Calculated properties

orthorhombic HfZrTi2O8 (Pmmm, No. 47) by HSE03 (remark: doubtful: it includes the strain energy of another functional's geometry) → alloy formation enthalpy from the Pmmm parent compounds HfTiO4 and ZrTiO4 0.286 meV atom⁻¹